Calculated properties

r²SCAN+rVV10 gives YCl3 [C2/m, No. 12] (at 300 kelvin) a frequency at 50% cumulative lattice thermal conductivity of 34 cm⁻¹ and a frequency at 90% cumulative lattice thermal conductivity of 106 cm⁻¹.
r²SCAN predicts that GaCrSe3 [Pnma, No. 62] (at 300 kelvin) has a frequency at 50% cumulative lattice thermal conductivity of 39 cm⁻¹ and a frequency at 90% cumulative lattice thermal conductivity of 89 cm⁻¹.
r²SCAN+rVV10 gives Ba2ZnAs2 [Ibam, No. 72] (at 600 kelvin) a frequency at 50% cumulative lattice thermal conductivity of 34 cm⁻¹ and a frequency at 90% cumulative lattice thermal conductivity of 92 cm⁻¹.
r²SCAN+rVV10 gives Sr2GaAlSe5 [Cmc21, No. 36] (at 300 kelvin) a frequency at 50% cumulative lattice thermal conductivity of 44 cm⁻¹ and a frequency at 90% cumulative lattice thermal conductivity of 131 cm⁻¹.
r²SCAN+U predicts that Cu2Mn3O8 [C2/m] (at 600 K) has a frequency at 50% cumulative lattice thermal conductivity of 79 cm⁻¹ and a frequency at 90% cumulative lattice thermal conductivity of 245 cm⁻¹.
r²SCAN+rVV10 predicts that Sr3AlSb3 [Cmce, No. 64] (at 600 kelvin) has a frequency at 50% cumulative lattice thermal conductivity of 31 cm⁻¹ and a frequency at 90% cumulative lattice thermal conductivity of 79 cm⁻¹.
r²SCAN+rVV10 gives Ba2ZnSb2 [Ibam, No. 72] (at 300 kelvin) a frequency at 50% cumulative lattice thermal conductivity of 34 cm⁻¹ and a frequency at 90% cumulative lattice thermal conductivity of 82 cm⁻¹.
r²SCAN gives Hf5Si3 [P63/mcm, No. 193] (at 300 kelvin) a frequency at 50% cumulative lattice thermal conductivity of 67 cm⁻¹ and a frequency at 90% cumulative lattice thermal conductivity of 170 cm⁻¹.
r²SCAN gives CrSiAsO [Pmc21, No. 26] (at 600 kelvin) a frequency at 50% cumulative lattice thermal conductivity of 59 cm⁻¹ and a frequency at 90% cumulative lattice thermal conductivity of 186 cm⁻¹.
r²SCAN+rVV10 gives SnO [Pmn21] (at 300 K) a frequency at 50% cumulative lattice thermal conductivity of 36 cm⁻¹ and a frequency at 90% cumulative lattice thermal conductivity of 91 cm⁻¹.
r²SCAN gives AgReO4 [I41/a] (at 300 K) a frequency at 50% cumulative lattice thermal conductivity of 47 cm⁻¹ and a frequency at 90% cumulative lattice thermal conductivity of 340 cm⁻¹.
r²SCAN predicts that Ba4YbRu3O12 [Cm, No. 8] (at 600 kelvin) has a frequency at 50% cumulative lattice thermal conductivity of 52 cm⁻¹ and a frequency at 90% cumulative lattice thermal conductivity of 194 cm⁻¹.